Calculated properties

r2SCAN meta-GGA gives a hafnium dopant on a zirconium site in ZrB2 (P6/mmm, #191) (remark: not checked against measurements; may not be converged with the cell's size) a solution energy of Hf relative to bulk Hf and bulk Zr of 0.00 eV.

r2SCAN molecular dynamics gives the recoil ejection of Al from the surface of hydroxylated α-Al2O3(0001) with bridging OH at 15.3 per nm² (single trajectory, Al bonded to 6 O atoms of the slab and 1.76 Å lower than the highest atom, given 8.111 eV of kinetic energy along the outward normal, 1.37 nm² supercell, T = 0 K) (remark: may be off, as the trajectory didn't conserve energy well) a change in potential energy ΔU at t = 7.47 fs of 2.30 eV, a change in potential energy ΔU at t = 17.02 fs of 3.13 eV, a change in potential energy ΔU at t = 30.7 fs of 4.95 eV, a change in potential energy ΔU at t = 54.94 fs of 5.31 eV, a change in potential energy ΔU at t = 96.93 fs of 4.89 eV and a change in potential energy ΔU at t = 127.67 fs of 5.71 eV.

r2SCAN meta-GGA predicts that N_i near the SiO2/Si3N4 interface (z = 1.2 Å into a-SiO2 (z = 0 at interface 1), nearest bonded atoms 1 N at q = +3 and 3 Si at q = -3) (remark: one site in one model; one charge is only metastable; its rebonding leaves an atom further out short of a bond; the defect moves or rebonds away from this site; not converged with the cell's size; its depth differs with its charge; the same calculation in HSE06 missed its lab check) has a (+2/+1) charge transition level above the VBM of amorphous Si3N4 of -0.22 eV.

HSE06 hybrid DFT gives the vacancy-carbon pair (v_O–C_O) in low quartz (SiO2) (net spin moment: 1 μB for charge +1, 2 μB for charge 0) (remark: the spin is unsure) a mass-weighted lattice relaxation ΔQ between the +1 and 0 charge states of 3.62 amu^½ Å and a maximum displacement of any atom between the q = +1 and q = 0 geometries of 0.59 Å.

HSE06 on r2SCAN geometries predicts that an O atom (bonded to 3 In and 1 Ga; 3.07 Å from the defect) at an O vacancy (charge +2; the missing O was bonded to 1 In and 2 Ga; nearest metals Ga at 1.9 Å, Ga at 2.1 Å, In at 2.4 Å, In at 3.4 Å and In at 3.6 Å) in amorphous ternary oxide containing indium and gallium in a mole ratio of 1 to 1 (remark: such values missed their lab check; a learned potential made the glass; the sign means little, as η is near 1) has an oxygen-17 quadrupolar coupling C_Q of 2.68 MHz.

r2SCAN molecular dynamics predicts that one impact of a neutral 15 eV Ar atom on silicon (100) (clean p(2×2) buckled-dimer starting surface, added chlorine coverage 10.2 nm⁻²) (incidence angle 0° from the normal, aiming point displaced 0.1 Å from the centre of the widest gap between the outermost atoms, closest approach of the incident line 0.29 Å to Cl 1.1 Å down and 0.60 Å to Si 3.0 Å down from the top, substrate temperature 0 K, depths taken below the uppermost host atom, with negative values above it) (remark: one trajectory, not a mean) has a projectile KE after 89.6 fs of 0.54 eV, a projectile KE after 128.6 fs of 0.49 eV, a projectile KE after 206.6 fs of 0.51 eV, a projectile KE after 284.6 fs of 0.50 eV, a projectile KE after 323.6 fs of 0.49 eV and a projectile KE after 407.6 fs of 0.48 eV.

r2SCAN meta-GGA gives a manganese dopant on a niobium site in NbN (P-6m2, #187) (remark: not checked against measurements) a solution energy of Mn relative to bulk Mn and bulk Nb of 2.09 eV.

HSE06 hybrid DFT predicts that the vacancy-scandium pair (v_O–Sc_Hf) in ferroelectric orthorhombic HfO2 (charge +2, spin 1/2, on the O site with 3 Hf at a mean 2.10 Å, about C1 symmetry, nucleus: Sc with 6 O at 2.05 to 2.26 Å, part of the defect, 2.26 Å from the atom with the most spin) (remark: the electron may be partly the host's own) has a spin-up minus spin-down electron count in the atom's Voronoi cell of -0.008 electrons, an atomic s spin population ρs (PAW sphere) of -0.001 electrons, a spin-up minus spin-down p occupation in the atom's PAW sphere of -0.001 electrons and a d-orbital spin population in the atom's PAW sphere of -0.008 electrons.

rev-vdW-DF2 gives Ru(10-11) with subsurface interstitial C (energetically most favourable site 2.15–4.3 Å into the slab, at 1.5 C atoms per square nanometre) a max. host atom displacement of 0.15 Å and an elastic energy of the host crystal of 0.72 eV.

HISS gives the oxygen-vacancy pair (O_i–v_Ge) in zincblende Si0.5Ge0.5 (atomically ordered alloy, net magnetization 1 μB/cell (q = -1), 0 μB/cell (q = -2)) (remark: the same atoms are lower as another defect; such values missed their lab check) an emission linewidth at 0 K for hole capture by the -2 charge state of 0.12 eV.

HSE06 on r2SCAN+rVV10 geometries gives Sc-doped polar orthorhombic HfO2 (Pca2₁) with Sc on 6.25% of cation sites and charge-compensating vacancies on 1.56% of O sites ((111) film biaxially strained by 0%, one Hf30Sc2O63 SQS, P reversal in 32 f.u., lowest path found, path unconstrained) a theoretical band gap (at the transition state) of 5.1 eV.

r2SCAN meta-GGA gives interstitial P in zinc-blende GaP (F-43m) (charge 0, Cs symmetry, atom: the defect's P, with 1 P and 1 Ga as neighbours) a P-P-Ga angle of 116 deg.

PBE0-D3(BJ)/SMD//B3LYP-D4 with 12 explicit outer waters predicts that the reaction [Cu(H2O)6]²⁺ + C6H15NO3 ⇌ [Cu(C6H15NO3)(H2O)]²⁺ + 5 H2O in aqueous solution (ligand, in any protonation state: triethanolamine) (remark: the same calculation in ωB97M-V/SMD missed its lab check; the method's mean absolute error on like measurements is 3.3 log units) has a log₁₀ K_bind (25 °C) of 14.5.

r2SCAN meta-GGA predicts that a Ga atom (bonded to 4 O; 3.28 Å from the defect) at interstitial H (charge -1; as a hydroxyl; nearest metals Ga at 2.4 Å, Ga at 2.5 Å, Ga at 2.8 Å, In at 2.9 Å and In at 3.2 Å) in amorphous ternary oxide containing indium and gallium in a mole ratio of 1 to 2 (remark: such values missed their lab check; a learned potential made the glass; metals trap two of the electrons, and in HSE06 such forms are almost never as stable as charge +1; includes a lasting rearrangement of the glass) has a ⁷¹Ga quadrupole coupling C_Q (eQV_zz/h) of 34.3 MHz and an electric field gradient asymmetry parameter of 0.57.

HSE06 ΔSCF on r2SCAN+rVV10 geometries gives a surface O atom (bonded to 3 La, and to C of the adsorbate; 0.3 Å below the adsorbate-free surface's top heavy atom) beside intact adsorbed acetylacetone (enol) on hydroxyl-terminated hexagonal La2O3(0001) with a surface OH density of 10.0 nm⁻² (coverage 0.83 × 10¹⁴ cm⁻²) (remark: its lab check passed, but had no case like this; one of several forms of this termination; the surface is metastable, as it has a lower form; at best metastable, as a reacted form is lower; a bond of the surface opens; a little less sure, as it converged slowly) an O 1s core ionization energy (relative to the vacuum level of the surface with no adsorbate, calibrated using one experimental peak) of 533.91 eV.

ωB97X-D3(BJ) predicts that the reactant complex of the gas-phase ligand exchange Rh(EtCp)(chd) + Al(CH3)3 → Rh(CH3)(chd) + Al(EtCp)(CH3)2 (singlet; chd: 1,3-cyclohexadiene) has a ΔS(298 K, 1 bar) relative to separated reactants of -193.8 J/(mol K) and an overall charge on the first reactant's atoms by Hirshfeld (stockholder) partitioning of 0.23 e.

DD-PBE0 on HSE06 geometries predicts that a vanadium dopant on a silicon site adjacent to a magnesium dopant on a silicon site in 4H-SiC (4H polytype, charge +1, spin 1, on the hexagonal site of Si and the quasi-cubic site of Si, about Cs symmetry, nucleus: V with 4 C at 1.82 to 1.97 Å, part of the defect, 3.82 Å from the atom with the most spin) (remark: transition-metal guests' couplings missed their lab check) has an isotropic part of the ⁵¹V A tensor of 2.42 MHz and a dipolar ⁵¹V hyperfine coupling T (A∥ = a_iso + 2T) of 0.53 MHz.

rev-vdW-DF2//r2SCAN+rVV10 gives the reaction S(g) → S(surface) on initially bare Al(100), after adsorbing 6.3 S per nm² (1.27 nm² cell) (remark: r2SCAN+rVV10 missed its lab check; a rebuilt layer, which a real surface needn't reach) an avg. reaction energy, zero to current coverage of -5.09 eV.

r2SCAN+rVV10 predicts that a shorted capacitor of tetragonal (P4mm) KNbO3 (001) between Fe(001) electrodes (17 cation planes thick, ending in NbO2, bcc Fe strained to fit the film, abrupt single-domain model, planes counted from the interface that the polarization points away from) (remark: not checked against measurements) has a local density of states at the Fermi energy in cation plane 1 of 0.15 per eV per cation, a local density of states at the Fermi energy in cation plane 2 of 0.0029 per eV per cation, a local density of states at the Fermi energy in cation plane 3 of 0.0080 per eV per cation, a local density of states at the Fermi energy in cation plane 4 of 0.00016 per eV per cation, a local density of states at the Fermi energy in cation plane 5 of 0.00093 per eV per cation and a local density of states at the Fermi energy in cation plane 6 of 1.7e-05 per eV per cation.

HSE06 hybrid DFT predicts that the vacancy-germanium pair (v_O–Ge_Y) in cubic Y2O3 (Ia-3, #206) (S = 1/2 center of charge 0 and roughly C1 symmetry, on the Y site coordinated by 6 O at 2.28 Å on average) (remark: this charge is never the stable one) has a total net spin on germanium atoms of 0.39 electrons, a total net spin on oxygen atoms of 0.29 electrons and a total net spin on yttrium atoms of 0.32 electrons.

rev-vdW-DF2 predicts that the reaction Pt(Cp)* → Pt* + (Cp)* on Pt(111) (remark: this method puts whole depositions too far uphill) has an energy of reaction with all species adsorbed separately of 0.04 eV.

PBEsol ΔSCF on r2SCAN+rVV10 geometries gives a C atom (in C2H8NOSn; bonded to 3 H and N; one of 2 alike) of the adsorbed product of the step (O)2Sn(NMe2)2* + H2O → (O)2Sn(NMe2)(OH)* + HNMe2 (earlier: Sn(NMe2)4 binds at O-H and loses NMe2 as HNMe2, then the grafted group loses NMe2 as HNMe2 to another O-H) on hydroxylated rutile SnO2(110), 4.7 OH_t and 4.7 OH_b per nm² (coverage 0.78 × 10¹⁴ cm⁻²) (remark: not checked against measurements; one NMe2 had taken a further hydrogen beforehand, which the equation doesn't show; the product may have lower forms) a ΔBE(C 1s) relative to C bound to 3 H and N in TDMASn vapor of 0.22 eV.

optB88-vdW//rev-vdW-DF2 predicts that NH2NH on Mo(110) with 1.8 preadsorbed CH2CHCHCH2 per nm² (slab area 1.12 × 10⁻¹⁴ cm² per cell) (remark: the same calculation in rev-vdW-DF2 missed its lab check on clean surfaces; the layer has a lower arrangement that the search missed) has an E_f (vs. NH3(g), H2(g)) of -0.06 eV and an adsorption energy difference from the bare surface (positive if weaker) of 0.34 eV.

rev-vdW-DF2 gives an ordered monolayer of the carboxylic acid C13H26O2 (R-COOH → RCOO* + ½ H2, R = dodecyl) on clean Re(0001) (packing density 5.08 molecules/nm², 1 per supercell) (remark: not checked against measurements) an average reaction energy per adsorbate (uncoated surface and gas as reference, negative = favourable) of -2.32 eV, a reaction energy per unit area relative to the uncoated surface and gas-phase molecules (negative = favorable) of -11.8 eV/nm² and a work function of the bare surface of 5.29 eV.